La2CoZrO6 in P4/mmm, No. 123 | PBEsol (remark: doubtful) | total magnetic moment per atom 0.03 Bohr magnetons per atom
Ti2Cl3I3 in Pm, No. 6, uniaxial ε_[010] = +2.25%, ε⊥ = 0 | PBE+D3(BJ) | total magnetic moment per atom 0.00 Bohr magnetons per atom